Calculated properties

## antipolar orthorhombic (Pbca) HfO2 with Al on 12.5% of the cation sites and compensating vacancies on 3.12% of the O sites, with the dopants filling adjacent cation planes in turn, normal to the polar phase's b axis, unstrained Hf₂₈Al₄O₆₂ supercell
DFT (r2SCAN) results
remark: not checked against measurements
energy relative to the polar orthorhombic Pca2_1 phase: 11.0 meV per formula unit

## tetragonal (P42/nmc) ZrO₂ doped with Ge on 6.25% of the cation sites, plus uncompensated vacancies on 3.12% of the O sites, no applied stress, one SQS realization with cell contents Zr₃₀Ge₂O₆₂
DFT (PBEsol) results
remark: the same calculation in r2SCAN+rVV10 missed its lab check
energy relative to the polar orthorhombic Pca2_1 phase: -12.7 meV per formula unit

## antipolar orthorhombic (Pbca) HfO₂ with Si on 3.12% of cation sites and uncompensated O vacancies on 3.12% of O sites, no applied stress, one SQS realization with cell contents Hf₃₁SiO₆₂
DFT (PBEsol) results
remark: not checked against measurements
energy relative to the polar orthorhombic Pca2_1 phase: -25.4 meV per formula unit

## P42/nmc HfO₂ with 12.5 cation% Ce layered plane by plane into adjacent cation planes normal to the polar phase's b-axis, unstrained Hf₂₈Ce₄O₆₄ supercell
HSE06 on r²SCAN+rVV10 geometries results
remark: the same calculation in r2SCAN+rVV10 missed its lab check
energy relative to the polar orthorhombic Pca2_1 phase: 50.9 meV per formula unit

## tetragonal Hf₀.₅Zr₀.₅O₂ (P42/nmc) whose cation sites are 6.25% Y and 3.12% Ce and whose O sites are 1.56% vacant for charge compensation, no applied stress, one SQS realization with cell contents Zr₁₅Hf₁₄Y₂CeO₆₃
DFT (PBEsol) results
remark: the same calculation in r2SCAN+rVV10 missed its lab check
energy relative to the polar orthorhombic Pca2_1 phase: 11.5 meV per formula unit

## antipolar o-Hf₀.₅Zr₀.₅O₂ (Pbca) containing 6.25% La and 6.25% Ga on a cation basis plus compensating V_O on 3.12% of the O sublattice, no applied stress, one SQS realization with cell contents Hf₁₄Zr₁₄La₂Ga₂O₆₂
DFT (PBEsol) results
remark: not checked against measurements
energy relative to the polar orthorhombic Pca2_1 phase: -1.0 meV per formula unit

## monoclinic (P21/c) HfO2 with La on 3.12% of the cation sites, Gd on 3.12% of the cation sites and compensating vacancies on 1.56% of the O sites, stress-free, one quasi-random Hf30LaGdO63 cell
HSE06 on r²SCAN+rVV10 geometries results
remark: not checked against measurements
energy relative to the polar orthorhombic Pca2_1 phase: -49.0 meV per formula unit

## non-polar orthorhombic (Pbcn) HfO2 with Zn on 9.38% of the cation sites and compensating vacancies on 4.69% of the O sites, stress-free, one quasi-random Hf29Zn3O61 cell
HSE06 on r²SCAN+rVV10 geometries results
remark: not checked against measurements
energy relative to the polar orthorhombic Pca2_1 phase: 59.9 meV per formula unit

## monoclinic ZrO₂, space group P21/c, doped with chromium (6.25% of cation sites) and containing 1.56% compensating oxygen vacancies, no applied stress, one SQS realization with cell contents Zr₃₀Cr₂O₆₃
r²SCAN+rVV10 results
remark: not checked against measurements
energy relative to the polar orthorhombic Pca2_1 phase: -31.6 meV per formula unit

## monoclinic ZrO₂, space group P21/c, doped with erbium (18.8% of cation sites) and containing 4.69% compensating oxygen vacancies, no applied stress, one SQS realization with cell contents Zr₂₆Er₆O₆₁
r²SCAN+rVV10 results
remark: not checked against measurements; the polar phase is strongly distorted; a more distorted form of the stress-free polar phase is lower
energy relative to the polar orthorhombic Pca2_1 phase: -8.7 meV per formula unit

## monoclinic (P21/c) ZrO2 with Al on 6.25% of the cation sites and compensating vacancies on 1.56% of the O sites, stress-free, one quasi-random Zr30Al2O63 cell
DFT-LDA results
remark: not checked against measurements
energy relative to the polar orthorhombic Pca2_1 phase: -30.7 meV per formula unit

## monoclinic (P21/c) ZrO2 with Ge on 6.25% of the cation sites, with the dopants filling adjacent cation planes in turn, normal to the polar phase's c axis, stress-free, Zr30Ge2O64 cell
DFT-LDA results
remark: not checked against measurements
energy relative to the polar orthorhombic Pca2_1 phase: -36.2 meV per formula unit